## tetragonal Ta2Co intermetallic in I4/mcm, tetragonal, Pb substituting for Co, 1 in every 8 substituted
r2SCAN+rVV10 results
density of states within about 0.4 eV of the Fermi energy: 0.856 states/eV per atom

## cubic TiCo intermetallic in Pm-3m, cubic, Pb substituting for Ti, 1 in every 16 substituted
r2SCAN results
density of states within about 0.4 eV of the Fermi energy: 0.593 states/eV per atom
near-E_F spin polarization: 67.19 %
total spin magnetic moment of the cell: 14.96 Bohr magnetons
maximum spin magnetic moment on a single atom: 1.349 Bohr magnetons

## trigonal barium copper phosphide (Ba3Cu4P4) in P-3m1, trigonal, Sr substituting for Ba (site 2 of 2), 1 in every 9 substituted
AM05 results
density of states within about 0.4 eV of the Fermi energy: 0.431 states/eV per atom

## trigonal MgLaSn intermetallic in P31m, trigonal, neutral vacant La site, periodic cell with 27 atoms
optB88-vdW results
density of states within about 0.4 eV of the Fermi energy: 0.656 states/eV per atom

## tetragonal Ta8Mo intermetallic in I4/mmm, tetragonal, neutral H in an interstitial position, periodic cell with 27 atoms
r2SCAN+SOC results
density of states within about 0.4 eV of the Fermi energy: 1.116 states/eV per atom

## tetragonal zirconium tungsten molybdenum nitride (ZrW2MoN2) in P4mm, tetragonal, B substituting for N (next to 1 Mo and 5 W), x_B = 12.5%
PBEsol results
density of states within about 0.4 eV of the Fermi energy: 0.658 states/eV per atom

## cubic RhAl2 intermetallic in Fm-3m, cubic
mBEEF results
density of states within about 0.4 eV of the Fermi energy: 0.433 states/eV per atom

## RhPt2In4 in C2/m
vdW-DF2 results
density of states within about 0.4 eV of the Fermi energy: 0.482 states/eV per atom

## orthorhombic Mo3RuIrPt intermetallic in Amm2, orthorhombic, neutral Ru-on-Pt antisite (site 1 of 2), periodic cell with 36 atoms
N12 results
density of states within about 0.4 eV of the Fermi energy: 0.853 states/eV per atom

## Ba8IrO2 in P-1, neutral Ba vacancy (4-fold site), 33-atom cell
PBEsol results
density of states within about 0.4 eV of the Fermi energy: 0.892 states/eV per atom

## Ti3Sn in Pm-3m
LDA results
density of states within about 0.4 eV of the Fermi energy: 1.546 states/eV per atom

## orthorhombic Rh4Cu3NiAl4 intermetallic in Amm2, orthorhombic
vdW-DF results
density of states within about 0.4 eV of the Fermi energy: 0.501 states/eV per atom